Calculations on HfTaSi (space group I4/mmm) with r2SCAN meta-GGA yield a heat of formation of -0.7 eV atom⁻¹.